DFT results

* PdSeS [Pca21], (010) surface, 5.9 Å film: PBEsol mean distance to the nearest neighbour 2.267 Å, distance between the film's outermost nuclei 4.493 Å, shortest distance between two atoms 2.266 Å
* Au, (111) film, about 7 Å thick, with Ag for the outermost Au: PBEsol mean distance to the nearest neighbour 2.866 Å, height between the outermost atoms 4.662 Å, distance from a replaced site to the nearest atom of the rest of the film 2.866 Å
* TiPtNiAl3 [Amm2], (010) surface, 3.9 Å film: PBEsol mean distance to the nearest neighbour 2.500 Å, distance between the film's outermost nuclei 2.423 Å, shortest distance between two atoms 2.420 Å
* TaHfSi2(11-20) [R-3m, rhombohedral], slab thickness = 3.7 Å: PBEsol mean distance to the nearest neighbour 2.472 Å, distance between the film's outermost nuclei 2.418 Å, shortest distance between two atoms 2.445 Å
* Al3Cu4AgPt2(010) [Cm, monoclinic], slab thickness = 6.3 Å: PBE mean distance to the nearest neighbour 2.510 Å, distance between the film's outermost nuclei 4.542 Å, shortest distance between two atoms 2.449 Å
* Ga5P4As [Cm], (010) surface, 5.9 Å film: PBE mean distance to the nearest neighbour 2.376 Å, distance between the film's outermost nuclei 4.543 Å, shortest distance between two atoms 2.346 Å
* Ga2NbSc(110) [P4/mmm, tetragonal], slab thickness = 6.1 Å: PBEsol mean distance to the nearest neighbour 2.820 Å, distance between the film's outermost nuclei 4.476 Å, shortest distance between two atoms 2.761 Å
* Al2O3, (0001) film, about 9 Å thick, with V for the outermost Al: PBEsol mean distance to the nearest neighbour 1.836 Å, height between the outermost atoms 7.601 Å, distance from a replaced site to the nearest atom of the rest of the film 1.794 Å
* TiZrHf2S8 [P2/m, monoclinic], two-dimensional crystal, N = 2 layers: r²SCAN+D3(BJ) mean distance to the nearest neighbour 2.496 Å, height between the outermost atoms 8.800 Å, mean spacing of the layers 5.845 Å
* Al2GaNP2(100) [I-4m2, tetragonal], slab thickness = 5.5 Å: PBE mean distance to the nearest neighbour 2.114 Å, distance between the film's outermost nuclei 4.316 Å, shortest distance between two atoms 1.894 Å
* Al2GaN2As(100) [I-4m2, tetragonal], slab thickness = 6.8 Å: LDA mean distance to the nearest neighbour 1.953 Å, distance between the film's outermost nuclei 5.706 Å, shortest distance between two atoms 1.831 Å
* MoOS(110) [F-43m, cubic], slab thickness = 9.8 Å: PBE mean distance to the nearest neighbour 2.158 Å, distance between the film's outermost nuclei 8.788 Å, shortest distance between two atoms 1.947 Å